A Zn atom (bonded to 5 O at 2.04 to 2.25 Å) in a-In-Zn-O (cation ratio In:Zn = 1:2) (quenched sample no. 7, free of defects) was studied in r2SCAN (remark: such values missed their lab check; a learned potential made the glass), where its quadrupole coupling C_Q of ⁶⁷Zn equals 13.2 MHz and its field-gradient asymmetry η equals 0.83.

A Zn atom (with a share of the trapped electrons; neighbours O at 1.99, 2.05 and 2.17 Å; nearest metal Zn at 2.42 Å; 4.03 Å from the defect) at interstitial H (charge -1; as a hydroxyl; nearest metals Zn at 2.5 Å, Zn at 2.5 Å, Zn at 3.3 Å, Zn at 3.4 Å and Zn at 3.6 Å) in a-Ga-Zn-O (cation ratio Ga:Zn = 1:5) was studied in LAK on r2SCAN geometries (remark: such values missed their lab check; a learned potential made the glass; it may ionize in a larger cell; metals trap two of the electrons, and in HSE06 such forms are almost never as stable as charge +1), where its quadrupole coupling C_Q of ⁶⁷Zn equals -20.3 MHz and its field-gradient asymmetry η equals 0.54.

A Zn atom (bonded to 4 O; to 5 O without the defect; 2.43 Å from the defect) at an O vacancy with one H 3.9 Å away (charge +1; as H on metal; the missing O was bonded to 1 In and 3 Zn; the metals nearest to the vacant site are Zn at 2.0 Å, Zn at 2.1 Å, Zn at 2.4 Å, In at 2.5 Å and In at 3.0 Å) in amorphous multicomponent oxide with In, Ga and Zn cations in a mole ratio of 3:1:1 was studied in LAK on r2SCAN geometries (remark: such values missed their lab check; a learned potential made the glass), where its quadrupole coupling C_Q of ⁶⁷Zn equals -19.8 MHz.

Within HSE06 on r2SCAN geometries, a Zn atom (neighbours O at 2.00, 2.05, 2.06 and 2.09 Å; H at 1.70 Å; nearest metal Ga at 3.07 Å; 1.7 Å from the defect) at interstitial H (charge -1; as H on metal; nearest metals Zn at 1.7 Å, Zn at 1.8 Å, Ga at 3.1 Å, Zn at 3.1 Å and Ga at 3.2 Å) in amorphous multicomponent oxide with In, Ga and Zn cations in a mole ratio of 3:2:1 (remark: such values missed their lab check; a learned potential made the glass; usually not the lowest form at this charge) is found to have a quadrupole coupling C_Q of ⁶⁷Zn of 18.0 MHz and a field-gradient asymmetry η of 0.56.